With HISS, we obtain for O interstitial in amorphous InGaZnO4 (at a site where it rests at charge 0 as a peroxide ion, with O bonded to Ga at 1.88 Å, Zn at 1.98 Å, and O bonded to Zn at 2.02 Å, In at 2.45 Å) (remark: a learned potential made the glass; not checked against measurements, and a related check on crystals missed; a single hole may be bound too weakly; one site in one model; includes a lasting rearrangement of the glass) a (0/−) level's depth below the conduction band minimum of 1.40 eV, a (−/2−) level's depth below the conduction band minimum of 1.81 eV, a (0/−) level relative to the valence band maximum of 2.05 eV and a (−/2−) level relative to the valence band maximum of 1.64 eV.